Calculated properties

compound, symmetry, system, functional, remark, γ_surf [J/m2]
Sr4Hf3TiO12, P-1, (1-12) surface, r2SCAN meta-GGA, -, 1.32
Co3Al3Si, R-3m, (10-11) surface, r2SCAN meta-GGA, -, 1.78
In2SnBr6(111) surface, P-1, -, r2SCAN+rVV10, -, 0.15
NaCd4As3(10-11) surface, R-3m, -, r2SCAN meta-GGA, -, 0.46
Ca2YNbO6(001) surface, P21/c, -, r2SCAN meta-GGA, -, 1.19
BeCdGe2As4, I-4, (110) surface, r2SCAN+rVV10, -, 0.82
CsBi5S8(100) surface, C2/m, -, r2SCAN meta-GGA, -, 0.23
β-MgMoO4(010) surface, -, -, r2SCAN meta-GGA, -, 0.45
Y17Bi6InO36(001) surface, P1, -, r2SCAN meta-GGA, may be polar, 1.09
MnPd2, Pnma, (001) surface, r2SCAN meta-GGA, -, 1.75
ZrTiGe(001) surface, P4/nmm, -, r2SCAN meta-GGA, -, 1.70
CuCd2AlTe4(101) surface, I-42m, -, r2SCAN+rVV10, -, 0.48
MoSBr(311) surface, F-43m, -, r2SCAN meta-GGA, may be polar, 0.52
Nb4WSi3, I4/mcm, (001) surface, r2SCAN meta-GGA, -, 2.42
ScTi3C4(100) surface, Pm-3m, -, r2SCAN meta-GGA, -, 1.68
CuNb2CS2(10-12) surface, P3m1, -, GGA-PBEsol, -, 1.00